Calculated properties

Al2PSb [R3m, no. 160], -3% uniaxial strain along [0001]
functional: revPBE
remark: doubtful: the differences between the cells may be largely numerical noise or rounding
harmonic mean of the directional hole effective masses: 0.228 m0

half-Heusler HfPtGe [F-43m, no. 216]
functional: PBEsol
harmonic mean of the directional hole effective masses: 0.323 m0
Hill-averaged shear modulus GH: 66.23 GPa
VRH Young's modulus: 175.2 GPa
elastic stiffness c11: 227.3 GPa
elastic stiffness c12: 132.9 GPa

montroydite (mercury monoxide), +1.5% shear strain between [001] and [100]
functional: PBE+D3(BJ)
harmonic mean of the directional hole effective masses: 1.278 m0
elastic strain energy: 0.098 meV atom⁻¹
shear component of the stress tensor: 0.121 GPa

Cd5Se2Te3 [Cm, no. 8]
functional: WC
harmonic mean of the directional hole effective masses: 0.132 m0

InSc2BN4 [I-4m2]
functional: LDA
harmonic mean of the directional hole effective masses: 0.518 m0

aluminum orthotantalate [P-4m2, no. 115]
functional: PBEsol
remark: doubtful
harmonic mean of the directional hole effective masses: 1.029 m0

Hf2ZrS2Se4, atomically thin sheet, +1.5% uniaxial strain in its plane, at right angles to a shortest lattice vector
functional: r2SCAN+rVV10
harmonic mean of the directional hole effective masses: 0.227 m0

Cu2InScO4 [P2/m, no. 10]
functional: PW91
remark: doubtful
harmonic mean of the directional hole effective masses: 4.259 m0

ilmenite-type magnesium metastannate
functional: WC
harmonic mean of the directional hole effective masses: 1.830 m0

MgTiTa2O8 [P2, no. 3]
functional: PBEsol
harmonic mean of the directional hole effective masses: 2.010 m0
Hill-averaged shear modulus GH: 80.68 GPa
VRH Young's modulus: 210.7 GPa
VRH Poisson's ratio: 0.306
longitudinal wave velocity of the polycrystalline aggregate: 6.368 km s⁻¹

caesium dihydrogen phosphate [P21/m, no. 11]
functional: LAK
remark: doubtful
harmonic mean of the directional hole effective masses: 5.349 m0

InGa2Al2P5 [R3m]
functional: PBEsol
harmonic mean of the directional hole effective masses: 0.303 m0

K3VO4 [I-42m]
functional: r2SCAN
remark: doubtful
harmonic mean of the directional hole effective masses: 5.603 m0

ottemannite ditin trisulfide, +2% biaxial strain in the (010) plane
functional: rVV10
harmonic mean of the directional hole effective masses: 0.767 m0
elastic strain energy: 2.879 meV atom⁻¹
average in-plane stress (σxx + σyy)/2 (tensile > 0): 0.891 GPa

Cs2ClBr [P4/mmm, no. 123], -1.5% biaxial strain in the (001) plane
functional: PBEsol+D3(BJ)
harmonic mean of the directional hole effective masses: 0.928 m0
elastic strain energy: 2.239 meV atom⁻¹
average in-plane stress (σxx + σyy)/2 (tensile > 0): -0.655 GPa

Ga5AlN6 [Cm, no. 8], -3.6% uniaxial strain along [010], other dimensions held
functional: PBE
harmonic mean of the directional hole effective masses: 0.491 m0
elastic strain energy: 16.66 meV atom⁻¹
σ_uniaxial (tensile > 0): -12.97 GPa